DFT results

| Formula | Symmetry | System | Functional | WF [eV] | experiment |
|---|---|---|---|---|---|
| tetragonal Cu2 Sn1 Th2(2 1 1) slab | P4/mbm | - | r2SCAN+rVV10 | 3.55 | - |
| tetragonal Bi1 Sc4 Te3(1 0 0) slab | I4/mmm | - | r2SCAN+rVV10 | 3.27 | - |
| orthorhombic Gd1 Pd1 Zn1(1 0 1) slab | Pnma | - | DFT-r2SCAN | 3.24 | - |
| tetragonal Mg1 Pt2 Si2(1 1 1) slab | P4/nmm | - | DFT-r2SCAN | 4.61 | - |
| monoclinic Fe3 Ir2(1 1 2̄) slab | C2/m | - | DFT-r2SCAN | 5.08 | - |
| orthorhombic Mn2 Pd3(1 1 1) slab | Cmmm | - | DFT-r2SCAN | 4.28 | - |
| orthorhombic Ca2 Ge3 Pd4(1 3 0) slab | Cmce | - | DFT-r2SCAN | 3.60 | - |
| A15 trichromium silicide(2 1 0) slab | - | spin-paired calculation | DFT-PBEsol | 4.60 | Cr3Si (phase not stated): work function = 3.23 eV (1400 K, thermionic emission) |